Simulation summary

indium gallium phosphide (InGa₂P₃) [Cmc2₁], biaxial ε∥ = -2.4%, (100) plane
functional: DFT-r2SCAN
longest distance from P to its first shell of neighbours: 2.519 Å
strain normal to the (100) plane: 1.627 %

L12 Pt₃Ga [Pm3̄m]
functional: DFT (LDA)
density of states within about 0.2 eV of the Fermi level: 0.637 states/eV per atom
mean Fermi velocity: 3.529 10⁵ m/s